Calculated properties

PBEsol+SOC predicts that intermetallic TaPt7 in I4/mmm (remark: doubtful) has a density of states within about 0.2 eV of the Fermi level of 0.790 states/eV per atom.

hybrid DFT (HSE06) gives Mn2CoS2O4 in Cm (+1.6% uniaxial strain along [010]) a density of states within about 0.2 eV of the Fermi level of 0.195 states/eV per atom, a spin polarisation near the Fermi level of 26.22 % and a largest spin moment on one atom of 2.943 μB.

mBEEF predicts that InGa3BAs5 in R3m has a density of states within about 0.2 eV of the Fermi level of 0.026 states/eV per atom.

hybrid DFT (HSE06) gives SrAuAs in P-6m2 (+2.4% biaxial strain in the (0001) plane, other dimensions held) a density of states within about 0.2 eV of the Fermi level of 0.090 states/eV per atom, an energy relative to the unstrained cell of 16.46 meV/atom and a mean in-plane stress, positive in tension of 4.184 GPa.

DFT (r2SCAN) predicts that intermetallic Hg3PdGa2Al3 in P-62m (on the lattice of Mg3PdGa2Al3) has a density of states within about 0.2 eV of the Fermi level of 0.342 states/eV per atom, an elastic constant C11 of 113.8 GPa, an elastic constant C12 of 115.9 GPa, an elastic constant C13 of 93.41 GPa, an elastic constant C33 of 117.5 GPa and an elastic constant C44 of -4.65 GPa.

HSE12 predicts that intermetallic IrNiCu2Ag3 in Cm has a density of states within about 0.2 eV of the Fermi level of 0.353 states/eV per atom.

DFT (PBEsol) gives radium mercury phosphide (RaHg2P2) in P-3m1 a density of states within about 0.2 eV of the Fermi level of 0.071 states/eV per atom.

LAK gives intermetallic V5Ru4Pt in P4/mmm a density of states within about 0.2 eV of the Fermi level of 0.878 states/eV per atom, a spin polarisation near the Fermi level of 64.40 % and a largest spin moment on one atom of 1.565 μB.

DFT (PBEsol) gives intermetallic Rh3Pt5 in I-4m2 a density of states within about 0.2 eV of the Fermi level of 1.764 states/eV per atom.

optB88-vdW predicts that intermetallic MgIr2Sn2 in Pmmn has a density of states within about 0.2 eV of the Fermi level of 0.447 states/eV per atom.

hybrid DFT (HSE06) predicts that Y4Rh2Co2BC in I4/mmm (-1.5% uniaxial strain along [001], other dimensions held) has a density of states within about 0.2 eV of the Fermi level of 0.300 states/eV per atom, a spin polarisation near the Fermi level of 0.12 % and a largest spin moment on one atom of 1.438 μB.

LAK predicts that Ni2HfSi in Pmma has a density of states within about 0.2 eV of the Fermi level of 0.481 states/eV per atom.

DFT (r2SCAN) predicts that Nb5WCr4 in P4/mmm has a density of states within about 0.2 eV of the Fermi level of 0.901 states/eV per atom, a shear modulus (Hill average) of 57.19 GPa, a Young's modulus (Hill average) of 157.8 GPa, an elastic constant C11 of 363.4 GPa, an elastic constant C12 of 144.9 GPa and an elastic constant C13 of 145.3 GPa.

LDA+SOC predicts that rock-salt gallium monophosphide in Fm-3m has a density of states within about 0.2 eV of the Fermi level of 0.529 states/eV per atom and a mean Fermi velocity of 8.316 10⁵ m/s.

DFT (PBEsol) predicts that calcium scandium zinc germanide (CaScZn2Ge2) in P-3m1 has a density of states within about 0.2 eV of the Fermi level of 0.364 states/eV per atom.

DFT (r2SCAN) predicts that In4Bi in P-3m1 (+2.4% shear strain between [0001] and [11-20]) has a density of states within about 0.2 eV of the Fermi level of 0.406 states/eV per atom, an energy relative to the unstrained cell of 0.565 meV/atom and a shear stress of 0.249 GPa.